DFT results

intermetallic FeCo₂Ni (I4̄m2) by PBEsol → volumetric magnetocrystalline anisotropy Kmc (positive for easy axis, negative for easy plane) 0.532 MJ/m³, element-resolved orbital moment for the most magnetic element 0.049 μ_B, νH 0.297, longitudinal sound speed in the polycrystalline material 6.403 km s⁻¹, S-wave velocity of the polycrystalline material 3.439 km s⁻¹, Debye temperature from elastic constants 521.0 K